- Pd2B (Pnnm), Ga-on-B substitution (Ga_B), 1 in every 8 substituted: optB88-vdW density of states within about 0.4 eV of the Fermi level 0.275 states/eV per atom
- ScPd5Zn4(101) surface (P4/mmm), d_slab = 9.3 Å: DFT (PBEsol) surface energy 1.71 J/m²
- SrCaPt (F-43m): mBEEF computed gap between filled and empty levels 0.000 eV
- ScFeGe(001) surface (I4/mmm), d_slab = 12.5 Å: DFT (PBEsol) (remark: doubtful) density of states within about 0.2 eV of the Fermi level 0.414 states/eV per atom, spin polarisation near the Fermi level -12.12 %, largest spin moment on one atom 0.270 μB
- Ca2Pd3Bi (R-3m), neutral Pd-on-Bi antisite, 24-atom cell: DFT (r2SCAN) density of states within about 0.4 eV of the Fermi level 0.400 states/eV per atom
- Hf3Co2Cu (P4/mmm): DFT (PBEsol) formation energy -0.30 eV per atom
- Sc2Co3Al, (10-10)-oriented slab, roughly 9 angstroms thick, using the ordered phase's crystallographic axes, outermost cobalt atoms replaced by iron: DFT (LDA) net magnetic moment 0.26 μB per atom
- PbCd7S8 (Amm2), neutral Cd vacancy (site 3 of 4), 32-atom cell: PBEsol+D3(BJ) computed widest gap near the Fermi level 0.559 eV, computed gap between filled and empty levels 0.000 eV
- ordered Nb3Mo0.25W0.75 (I4/mmm): SOGGA density of states within about 0.4 eV of the Fermi level 1.073 states/eV per atom, energy of mixing from Nb3Mo and Nb3W in the P4/mmm structure -0.276 meV/atom
- Pd2SbTe3 (P-3): HSE12 density of states within about 0.4 eV of the Fermi level 0.340 states/eV per atom
- Nb8Pd(001) surface (Fmmm), d_slab = 20.6 Å: DFT (PBEsol) surface energy 2.66 J/m²
- K2N2F (C2/m), (010) surface, 3.8 Å film: BLYP density of states within about 0.2 eV of the Fermi level 1.002 states/eV per atom
- KGeO6I (P312), neutral O self-interstitial (O_i), 27-atom supercell: DFT (PBEsol) (remark: doubtful) computed widest gap near the Fermi level 1.944 eV
- Sr2SnO4 (Cmce), (110) surface, 10.4 Å film: r2SCAN+D3(BJ) surface energy 1.54 J/m²
- ScAgGa (P63/mmc), Ta-on-Sc substitution (Ta_Sc), 1 in every 12 substituted: r2SCAN+SOC (remark: doubtful: it includes the strain energy of another functional's geometry) substitution energy 1.58 eV
- zinc metasilicate (ZnSiO3) (Pnma), (100) slab, d_slab = 9.8 Å: r2SCAN+rVV10 computed band gap 3.19 eV